Computed values

Formula; Symmetry; Case; Theory; Result
MnNb2O6; P4_2/mnm, #136; -; DFT-HSE06; maximum local spin moment 4.384 Bohr magnetons
BiFeO6Pb2; Fm-3m, #225; -; DFT-HSE06; maximum local spin moment 4.199 Bohr magnetons
CeK3P2S8; P2_1/c, #14; -; HSEsol; maximum local spin moment 0.975 Bohr magnetons
O; R-3m, #166; at 1.5 gigapascals; LC-ωPBE; "maximum local spin moment 0.823 Bohr magnetons; median optical excitation energy 24.02 eV"
Ce3Ge2Pt4Si2; Immm, #71; -; MS-B86bl; maximum local spin moment 0.639 Bohr magnetons
Ba2UMnO6; Fm-3m; -; PBEsol+U+SOC; "maximum local spin moment 3.682 Bohr magnetons; magnitude of the largest atomic orbital magnetic moment 0.918 Bohr magnetons"
CrGeO3; Pmma, #51; opposite spins on successive (100) layers; rVV10; "maximum local spin moment 3.437 Bohr magnetons; energy referenced to the state obtained from a ferromagnetic (FM) initial guess -30.16 meV per Cr atom"
Ba3FeO9Sn2; P-3m1, #164; +0.8% axial strain in the [11-20] direction; DFT-HSE06; maximum local spin moment 3.825 Bohr magnetons